Simulation summary

Formula & Space group & Theory & Mass density [g/cm3] & Average nearest-neighbor distance [Å] & a [Å] & Average bond length from Si to its 13 closest atoms [Å] \\
\hline
VSi & P213 & r2SCAN meta-GGA & 5.019 & 2.377 & 4.711 & 2.704 \\